rev-vdW-DF2 predicts that a sheet of lead bismuth sulfide (Pb2Bi2S5) (two layers, parallel, S over Bi) has a conduction band minimum below the vacuum level of 5.45 eV. HISS gives a sheet of magnesium gallium sulfide (Mg2Ga2S5) (two layers, parallel, S over Ga) a conduction band minimum below the vacuum level of 3.47 eV. HSEsol gives a sheet of gallium selenide (GaSe) (two layers, turned 180°, Se over a deeper Se) a conduction band minimum below the vacuum level of 3.79 eV. rev-vdW-DF2 predicts that a sheet of NbS2H (two layers, turned 180°, S over Nb) has a conduction band minimum below the vacuum level of 4.60 eV. HSE06+D3 gives a sheet of VSe2H (two layers, parallel, Se over Se) a conduction band minimum below the vacuum level of 4.03 eV. DFT-LDA predicts that a sheet of MgSnSi2O6 (remark: doubtful) has a conduction band minimum below the vacuum level of 1.15 eV. r2SCAN meta-GGA predicts that a sheet of LaFI2 (two layers, parallel, I over La) has a conduction band minimum below the vacuum level of 3.68 eV. r2SCAN meta-GGA predicts that a sheet of scandium selenide (Sc2Se3) (two layers, parallel, Se over Se) has a conduction band minimum below the vacuum level of 4.89 eV. vdW-DF-C09 predicts that a sheet of LuOBr (two layers, parallel, Br over Br) has a conduction band minimum below the vacuum level of 3.47 eV. v2-sregTM predicts that a sheet of PbZnSeTe (two layers, parallel, Se over Zn) (remark: doubtful) has a conduction band minimum below the vacuum level of 4.30 eV. HSEsol predicts that a sheet of lead zinc selenide (PbZnSe2) (remark: doubtful) has a conduction band minimum below the vacuum level of 2.38 eV. r²SCAN+rVV10 gives a sheet of SnAt2 (two layers, turned 180°, At over Sn) a conduction band minimum below the vacuum level of 3.84 eV. r²SCAN+D3(BJ) gives a sheet of BSe a conduction band minimum below the vacuum level of 2.87 eV. rev-vdW-DF2 predicts that a sheet of Sb2SSe2 (two layers, turned 180°, Se over S) has a conduction band minimum below the vacuum level of 5.11 eV. mTASK gives a sheet of ordered Sn0.5Ge0.5Te (remark: doubtful) a conduction band minimum below the vacuum level of 3.64 eV. LAK predicts that a sheet of CrSCl (two layers, turned 180°, Cl over Cr) (remark: doubtful) has a conduction band minimum below the vacuum level of 5.70 eV. PBEsol+SOC predicts that a sheet of PbAt2 (two layers, turned 180°, At over At) has a conduction band minimum below the vacuum level of 4.30 eV. r²SCAN+D3(BJ) predicts that a sheet of WSTe (two layers, parallel, S over W) (remark: doubtful) has a conduction band minimum below the vacuum level of 3.08 eV. rev-vdW-DF2 predicts that a sheet of cadmium bromide (CdBr2) has a conduction band minimum below the vacuum level of 4.19 eV. HSE06+D3 gives a sheet of GaTeSiAs (two layers, turned 180°, Te over As) (remark: doubtful) a conduction band minimum below the vacuum level of 4.37 eV. HISS gives a sheet of tin mercury selenide (SnHgSe2) (two layers, turned 180°, Se over Sn) (remark: doubtful) a conduction band minimum below the vacuum level of 4.18 eV. r2SCAN meta-GGA gives a sheet of SiP a conduction band minimum below the vacuum level of 4.47 eV. LAK predicts that a sheet of CaTlSCl (two layers, turned 180°, Tl over S) (remark: doubtful) has a conduction band minimum below the vacuum level of 6.30 eV. PBEsol+D3(BJ) predicts that a sheet of ordered Ga0.5Al0.5Se0.5S0.5 (two layers, turned 180°, Se over S) (remark: doubtful) has a conduction band minimum below the vacuum level of 3.67 eV. HLE17 predicts that a sheet of ZrSeHI (two layers, turned 180°, Se over I) (remark: doubtful) has a conduction band minimum below the vacuum level of 4.01 eV. DFT-LDA predicts that a sheet of Te2Se (two layers, parallel, Te over Se) (remark: doubtful) has a conduction band minimum below the vacuum level of 5.43 eV. rev-vdW-DF2 predicts that a sheet of In2SeS (remark: doubtful) has a conduction band minimum below the vacuum level of 4.68 eV. r²SCAN+D3(BJ) gives a sheet of HfSSe (two layers, turned 180°, Se over Hf) (remark: doubtful) a conduction band minimum below the vacuum level of 4.93 eV. mTASK predicts that a sheet of ordered GeSe0.5Te0.5 (remark: doubtful) has a conduction band minimum below the vacuum level of 2.66 eV. r²SCAN+D4 predicts that a sheet of Po2Bi2S (two layers, parallel, Po over Bi) has a conduction band minimum below the vacuum level of 4.32 eV. HSE03 predicts that a sheet of NpO2F2 (two layers, parallel, O over F) has a conduction band minimum below the vacuum level of 6.24 eV. PBEsol+D3(BJ) predicts that a sheet of SiS2 (two layers, parallel, S over a deeper S) has a conduction band minimum below the vacuum level of 5.00 eV.